[DD-r2SCAN] gallium mononitride, Sb replacing Ga (SbGa), M_tot = 0 μ_B at q = +2, M_tot = 1 μ_B at q = +1: transition level above valence band (+2/+1) = 2.83 eV, transition level below conduction band (+2/+1) = 0.86 eV
[G0W0 from r2SCAN + r2SCAN relaxation energies] t-zirconium(IV) oxide, Ag replacing Zr (AgZr) (remark: less sure for a partly filled d or f shell; a charge may not be stable; the host's gap may be too narrow; not converged with the cell's size; not checked against measurements): transition level above valence band (+1/0) = 1.35 eV, transition level above valence band (0/-1) = 1.38 eV
[hybrid DFT (HSE06)] hafnium(IV) oxide (Pca2_1), Hf-site vacancy (VHf), total magnetic moment 0 μB for q = -2 and 1 μB for q = -3, metastable configuration at q = -3 (remark: one charge is never the lowest (negative U)): transition level above valence band (-2/-3) = 2.19 eV, transition level below conduction band (-2/-3) = 3.90 eV
[r2SCAN+rVV10] Sb on W's site in free-standing monolayer 2H-WS2 (remark: such values missed their lab check): transition level above valence band (-1/-2) = 2.52 eV, transition level below conduction band (-1/-2) = -0.55 eV, transition level relative to the vacuum level (-1/-2) = -3.43 eV
[hybrid DFT (HSE06)] beta-trisilicon tetranitride, O–O complex (O_N–O_i), lowest-energy configuration for each charge state (remark: its two charges lie on unlike sites or axes; not checked against measurements): transition level above valence band (-1/-3) = 5.56 eV, pressure coefficient of the transition level's height above the valence band (-1/-3) = 10 meV/GPa, pressure coefficient of the transition level's depth below the conduction band (-1/-3) = 4 meV/GPa
[DFT (r2SCAN)] diamond cubic Si (Fd-3m), interstitial As, in its lowest form at each charge: transition level above valence band (0/-1) = 0.50 eV, pressure coefficient of the transition level's height above the valence band (0/-1) = -9 meV/GPa, pressure coefficient of the transition level's depth below the conduction band (0/-1) = -9 meV/GPa
[hybrid DFT (HSE06)] 4H-SiC (P63mc), interstitial Mn (remark: a lower state may be missing; less sure for a partly filled d or f shell; the host's gap may be too narrow; this method missed its lab check): transition level above valence band (+2/+1) = 0.96 eV, transition level below conduction band (+2/+1) = 2.18 eV
[DFT (r2SCAN)] InGaZnO4 (P2/m), Cr on Ga's site, with its cations ordered, net spin 1 μB at charge +2 and 2 μB at charge +1 (remark: this method missed its lab check): transition level above valence band (+2/+1) = 0.02 eV, transition level below conduction band (+2/+1) = 1.77 eV
[hybrid DFT (HSE06)] vacancy of As in free-standing monolayer arsenene (buckled honeycomb) (remark: such values missed their lab check): transition level above valence band (0/-1) = 1.72 eV, transition level below conduction band (0/-1) = 0.55 eV, transition level relative to the vacuum level (0/-1) = -4.14 eV
[r2SCAN+rVV10] vanadium on W's site in free-standing monolayer WSe2 (2H) under 2% biaxial compression (remark: depends on the cell's size; such values missed their lab check): transition level above valence band (+1/0) = -0.27 eV, transition level below conduction band (+1/0) = 2.03 eV, transition level relative to the vacuum level (+1/0) = -5.53 eV
[DD-r2SCAN] ordered Hf0.5Zr0.5O2 (Pc), Co replacing Hf (CoHf), total magnetic moment 4 μB for q = +1 and 5 μB for q = 0, metastable configuration at q = +1 (remark: the same atoms are lower as another defect; may be a broken-symmetry spin state; the host itself traps this carrier about as well): transition level above valence band (+1/0) = 0.77 eV, transition level below conduction band (+1/0) = 5.56 eV
[DFT (r2SCAN)] monoclinic gallium sesquioxide, N interstitial defect (N_i), total magnetic moment 1 μB for q = 0 and 0 μB for q = -1, metastable configuration at q = -1 (remark: this method missed its lab check): transition level above valence band (0/-1) = 2.91 eV, transition level below conduction band (0/-1) = 0.12 eV
[r2SCAN+rVV10 + spin-orbit coupling] hafnium atom replacing molybdenum next to a missing sulfur atom in a free-standing 2H-MoS2 monolayer (remark: such values missed their lab check): transition level above valence band (-1/-2) = 1.67 eV, transition level below conduction band (-1/-2) = 0.05 eV, transition level relative to the vacuum level (-1/-2) = -4.45 eV
[G0W0 from r2SCAN + r2SCAN+rVV10 relaxation energies] hexagonal boron nitride, Br replacing N (BrN) (remark: the host's gap may be too narrow; not converged with the cell's size; not checked against measurements): transition level above valence band (+1/0) = 2.41 eV, transition level above valence band (0/-2) = 5.22 eV
[hybrid DFT (HSE06)] alpha-aluminum(III) oxide, Si replacing O (SiO) (remark: the host's gap may be too narrow): transition level above valence band (+4/+3) = 4.35 eV, transition level below conduction band (+4/+3) = 3.76 eV, transition level above valence band (0/-1) = 5.64 eV, transition level below conduction band (0/-1) = 2.47 eV, transition level above valence band (-1/-2) = 6.51 eV, transition level below conduction band (-1/-2) = 1.60 eV